amorphous In-Ga-Zn oxide (In:Ga:Zn = 1:2:1), Ga atom (bonded to 4 O; 3.61 Å from the defect) at an O vacancy holding two H (charge +2; as one H on metal and a hydroxyl; the missing O was bonded to 1 In, 1 Ga and 1 Zn; nearest metals Zn at 1.9 Å, Ga at 2.1 Å, In at 2.9 Å, Ga at 3.3 Å and Ga at 3.3 Å); HSE06 on r2SCAN geometries (remark: such values missed their lab check; a learned potential made the glass; the sign means little, as η is near 1); C_Q(⁷¹Ga): 7.9 MHz
amorphous oxide with a metal composition of In:Ga:Zn = 1:3:2, Ga atom (bonded to 4 O; 2.96 Å from the defect) at an O vacancy holding one H (charge +1; as H on metal; the missing O was bonded to 2 Ga and 2 Zn; nearest metals Zn at 1.7 Å, Ga at 1.9 Å, Ga at 2.3 Å, Zn at 2.4 Å and Ga at 3.4 Å); r²SCAN (remark: such values missed their lab check; a learned potential made the glass); C_Q(⁷¹Ga): -18.8 MHz; quadrupolar asymmetry: 0.73
amorphous ternary oxide containing gallium and zinc in a mole ratio of 5 to 1, Ga atom (with a share of the trapped electrons; neighbours O at 1.84, 1.94 and 2.00 Å; nearest metal Ga at 2.46 Å; 1.52 Å from the defect) at an O vacancy (charge 0; the missing O was bonded to 3 Ga; nearest metals Ga at 1.5 Å, Ga at 1.6 Å, Ga at 2.1 Å, Ga at 3.6 Å and Ga at 3.7 Å); HSE06 on r2SCAN geometries (remark: such values missed their lab check; a learned potential made the glass); C_Q(⁷¹Ga): -38.4 MHz; quadrupolar asymmetry: 0.48
amorphous ternary oxide containing gallium and zinc in a mole ratio of 1 to 2, Ga atom (bonded to 4 O; 3.12 Å from the defect) at an O vacancy (charge +2; the missing O was bonded to 1 Ga and 3 Zn; nearest metals Zn at 2.1 Å, Ga at 2.3 Å, Zn at 2.5 Å, Zn at 2.7 Å and Zn at 2.9 Å); r²SCAN (remark: such values missed their lab check; a learned potential made the glass; includes a lasting rearrangement of the glass); C_Q(⁷¹Ga): 15.1 MHz; quadrupolar asymmetry: 0.42
amorphous oxide with a metal composition of In:Ga:Zn = 2:3:1, Ga atom (bonded to 4 O; 2.56 Å from the defect) at interstitial H (charge +1; as a hydroxyl; nearest metals Zn at 2.5 Å, Ga at 2.6 Å, In at 2.6 Å, In at 2.7 Å and In at 2.7 Å); r²SCAN (remark: such values missed their lab check; a learned potential made the glass); C_Q(⁷¹Ga): -17.1 MHz; quadrupolar asymmetry: 0.85
amorphous oxide with a metal composition of In:Ga:Zn = 10:1:1, Ga atom (bonded to 4 O; 2.84 Å from the defect) at an O vacancy holding one H (charge +1; as H on metal; the missing O was bonded to 2 In and 1 Ga; nearest metals In at 1.8 Å, In at 2.2 Å, Ga at 2.8 Å, In at 3.2 Å and In at 3.6 Å); HSE06 on r2SCAN geometries (remark: such values missed their lab check; a learned potential made the glass); C_Q(⁷¹Ga): 19.9 MHz
amorphous Ga2O3, Ga atom (bonded to 4 O; 3.46 Å from the defect) at an O vacancy holding one H (charge -1; as H on metal; the missing O was bonded to 3 Ga; nearest metals Ga at 1.5 Å, Ga at 1.7 Å, Ga at 2.0 Å, Ga at 3.1 Å and Ga at 3.3 Å); HSE06 on r2SCAN geometries (remark: such values missed their lab check; a learned potential made the glass; metals trap two of the electrons; the sign means little, as η is near 1); C_Q(⁷¹Ga): -18.7 MHz
amorphous ternary oxide containing indium and gallium in a mole ratio of 1 to 5, Ga atom (bonded to 5 O at 1.84 to 2.05 Å), defect-free quenched configuration #3; LAK on r2SCAN geometries (remark: such values missed their lab check; a learned potential made the glass); C_Q(⁷¹Ga): -19.7 MHz
amorphous oxide with a metal composition of In:Ga:Zn = 4:1:1, Ga atom (bonded to 4 O; 2.44 Å from the defect) at an O vacancy with one H 4.0 Å away (charge -1; as H on metal; the missing O was bonded to 4 In; the metals nearest to the vacant site are In at 1.7 Å, In at 1.9 Å, In at 2.0 Å, Zn at 3.7 Å and Ga at 3.8 Å); LAK on r2SCAN geometries (remark: such values missed their lab check; a learned potential made the glass; metals trap two of the electrons, and in HSE06 such forms are almost never as stable as charge +1); C_Q(⁷¹Ga): 14.7 MHz
amorphous ternary oxide containing indium and gallium in a mole ratio of 1 to 2, Ga atom (bonded to 4 O; 3.01 Å from the defect) at interstitial H (charge -1; as H on metal; nearest metals Ga at 1.6 Å, Ga at 2.0 Å, Ga at 2.9 Å, Ga at 3.0 Å and In at 3.1 Å); LAK on r2SCAN geometries (remark: such values missed their lab check; a learned potential made the glass; usually not the lowest form at this charge); C_Q(⁷¹Ga): 12.8 MHz
amorphous In-Ga-Zn oxide (In:Ga:Zn = 1:4:1), Ga atom (bonded to 4 O; 2.56 Å from the defect) at an O vacancy (charge +2; the missing O was bonded to 2 Ga and 1 Zn; nearest metals Ga at 2.0 Å, Ga at 2.3 Å, Ga at 2.6 Å, Zn at 2.7 Å and In at 3.4 Å); HSE06 on r2SCAN geometries (remark: such values missed their lab check; a learned potential made the glass; includes a lasting rearrangement of the glass); C_Q(⁷¹Ga): -22.6 MHz
amorphous ternary oxide containing indium and gallium in a mole ratio of 2 to 1, Ga atom (bonded to 5 O; 3.74 Å from the defect) at interstitial H (charge +1; as a hydroxyl; nearest metals In at 2.5 Å, In at 2.5 Å, In at 2.8 Å, In at 3.0 Å and In at 3.1 Å); r²SCAN (remark: such values missed their lab check; a learned potential made the glass); C_Q(⁷¹Ga): 7.8 MHz; quadrupolar asymmetry: 0.41
amorphous InGaZnO4 of low density (5.24 g/cm³), Ga atom (bonded to 4 O; 3.98 Å from the defect) at an O vacancy with one H 2.5 Å away (charge -1; as H on metal; the missing O was bonded to 2 In and 2 Zn; the metals nearest to the vacant site are In at 1.7 Å, Zn at 1.8 Å, In at 2.1 Å, Zn at 2.3 Å and Ga at 3.4 Å); HSE06 on r2SCAN geometries (remark: such values missed their lab check; a learned potential made the glass; it may ionize in a larger cell; metals trap two of the electrons, and in HSE06 such forms are almost never as stable as charge +1); C_Q(⁷¹Ga): 5.8 MHz
amorphous ternary oxide containing gallium and zinc in a mole ratio of 2 to 1, Ga atom (bonded to 4 O; 2.80 Å from the defect) at an O vacancy holding two H (charge 0; as two H on metals; the missing O was bonded to 2 Ga and 1 Zn; nearest metals Ga at 2.0 Å, Zn at 2.0 Å, Ga at 2.3 Å, Ga at 3.2 Å and Ga at 3.2 Å); HSE06 on r2SCAN geometries (remark: such values missed their lab check; a learned potential made the glass); C_Q(⁷¹Ga): -20.1 MHz
amorphous oxide with a metal composition of In:Ga:Zn = 3:1:2, Ga atom (with a share of the trapped electrons; neighbours O at 1.88, 1.90 and 1.93 Å; nearest metal Zn at 2.41 Å; 2.97 Å from the defect) at interstitial H (charge -1; as a hydroxyl; nearest metals Ga at 2.3 Å, In at 2.6 Å, In at 2.8 Å, In at 2.8 Å and Ga at 3.0 Å); LAK on r2SCAN geometries (remark: such values missed their lab check; a learned potential made the glass; it may ionize in a larger cell; metals trap two of the electrons, and in HSE06 such forms are almost never as stable as charge +1; the sign means little, as η is near 1); C_Q(⁷¹Ga): 11.5 MHz; quadrupolar asymmetry: 0.78
amorphous ternary oxide containing gallium and zinc in a mole ratio of 1 to 1, Ga atom (bonded to 4 O at 1.82 to 1.87 Å), defect-free quenched configuration #4; r2SCAN with semicore states (remark: such values missed their lab check; a learned potential made the glass); C_Q(⁷¹Ga): -14.6 MHz
amorphous oxide with a metal composition of In:Ga:Zn = 2:1:3, Ga atom (bonded to 4 O at 1.84 to 1.91 Å), defect-free quenched configuration #3; r2SCAN with semicore states (remark: such values missed their lab check; a learned potential made the glass); C_Q(⁷¹Ga): 14.7 MHz
amorphous ternary oxide containing indium and gallium in a mole ratio of 3 to 1, Ga atom (bonded to 4 O; 3.74 Å from the defect) at an O vacancy (charge 0; the missing O was bonded to 3 In and 1 Ga; nearest metals In at 1.8 Å, In at 2.0 Å, Ga at 2.1 Å, In at 2.7 Å and Ga at 3.7 Å); HSE06 on r2SCAN geometries (remark: such values missed their lab check; a learned potential made the glass; it may ionize in a larger cell); C_Q(⁷¹Ga): 23.3 MHz
amorphous oxide with a metal composition of In:Ga:Zn = 3:1:1, Ga atom (bonded to 4 O and 1 H; to 4 O without the defect; 2.04 Å from the defect) at an O vacancy with one H 2.8 Å away (charge -1; as H on metal; the missing O was bonded to 3 In; the metals nearest to the vacant site are In at 1.6 Å, In at 1.8 Å, In at 2.3 Å, In at 3.2 Å and Ga at 3.6 Å); r²SCAN (remark: such values missed their lab check; a learned potential made the glass; it may ionize in a larger cell; metals trap two of the electrons, and in HSE06 such forms are almost never as stable as charge +1); C_Q(⁷¹Ga): 16.5 MHz; quadrupolar asymmetry: 0.65